K24Hg4BiAsTe10 (R3m)
functional: r2SCAN+rVV10
energy of formation: -0.99 eV/atom

tetragonal Ca₃InTe₄ (P4/nmm)
functional: r²SCAN
energy of formation: -1.52 eV/atom

orthorhombic niobium disilicide (Cmcm)
functional: r²SCAN
energy of formation: -0.40 eV/atom
experiment: NbSi2 (P6222): formation enthalpy -138 kJ/mol (298 K)

BiRhSn11Ge3O32 (Fmm2)
functional: HSE06
energy of formation: -1.54 eV/atom

monoclinic iron aluminate (Pm)
functional: r2SCAN+U
energy of formation: -2.83 eV/atom
experiment: FeAl2O4 (hercynite, Fd-3m): formation enthalpy -1950.5 kJ/mol (298 K)

monoclinic Ni₃(Se₂O₇)(SeO₄)₂ (C2/m)
functional: r2SCAN+U+rVV10
energy of formation: -0.87 eV/atom

cubic Ti₆Co₇Al₁₇ (Fm-3m)
functional: r²SCAN
energy of formation: -0.53 eV/atom

V4CrRu6Te (I4/mmm)
functional: r²SCAN
energy of formation: -0.22 eV/atom

tetragonal RbKTl₂Te₄ (I422)
functional: r2SCAN+rVV10
energy of formation: -0.66 eV/atom

cubic RhPtGe (F-43m)
functional: r²SCAN
energy of formation: -0.51 eV/atom

LiZr3Pd2N (P4/mmm)
functional: r²SCAN
energy of formation: -0.92 eV/atom

tetragonal K₂Zn₇Sn₂As₈ (P4₂/nmc)
functional: r2SCAN+rVV10
energy of formation: -0.32 eV/atom

rhombohedral LuAl₃S₆ (R3m)
functional: HSE06+D3
energy of formation: -1.44 eV/atom

orthorhombic Y₁₂Co₃₅AlB₂₄ (Cmmm)
functional: r²SCAN
energy of formation: -0.40 eV/atom

tetragonal Ti₄NiHg₄ (I4/mmm)
functional: r²SCAN
energy of formation: -0.08 eV/atom

cubic germanium monosulfide (P2₁3)
functional: r²SCAN
energy of formation: -0.22 eV/atom
experiment: GeS (Pnma): formation enthalpy -69 kJ/mol (298 K)

hexagonal Ce₂AsO₂ (P6₃/mmc)
functional: r²SCAN
energy of formation: -2.94 eV/atom

WO3 (Pbcn)
functional: HSEsol
energy of formation: -2.17 eV/atom
experiment: WO3 (yellow, P21/c): formation enthalpy -840 kJ/mol (298 K)

KYAu4 (P6/mmm)
functional: r²SCAN
energy of formation: -0.58 eV/atom

monoclinic Cd₁₁Zn₄AlPTe₁₅ (Cm)
functional: HSEsol
energy of formation: -0.53 eV/atom

trigonal Sc₂Hf₆N₉ (P-31m)
functional: r²SCAN
energy of formation: -1.95 eV/atom

monoclinic tricalcium phosphate (P2₁/c)
functional: r²SCAN
energy of formation: -3.11 eV/atom
experiment: formation enthalpy -4137.6 kJ/mol (α, 298 K)

orthorhombic Cs₂AgNbS₄ (Fddd)
functional: r2SCAN+rVV10
energy of formation: -1.24 eV/atom

Mg3VS4 (R-3m)
functional: r2SCAN+rVV10
energy of formation: -1.60 eV/atom

Ta2O5 (P42/mmc)
functional: r²SCAN
energy of formation: -3.08 eV/atom
experiment: Ta2O5 (phase not stated): formation enthalpy -2050 kJ/mol (293 K)

tetragonal CsPt₃In₂Ga₂ (P4mm)
functional: r2SCAN+rVV10
energy of formation: -0.41 eV/atom

rhombohedral ZnBeTe₂ (R3m)
functional: HSEsol
energy of formation: -0.51 eV/atom

PbCu16Be7Ge7SiTe32 (P1)
functional: HSEsol
energy of formation: -0.24 eV/atom

cubic copper(I) sulfide (I4₁32)
functional: r²SCAN
energy of formation: -0.15 eV/atom
experiment: Cu2S (orthorhombic): formation enthalpy -79.5 kJ/mol (298 K)

Ni2BeSi2 (P4/mmm)
functional: r²SCAN
energy of formation: -0.37 eV/atom

rhombohedral In₂Zr₆P₃S₆ (R32)
functional: r²SCAN
energy of formation: -1.44 eV/atom

tetragonal Ir₃AlSi₃ (P4₁)
functional: PBEsol
energy of formation: -0.69 eV/atom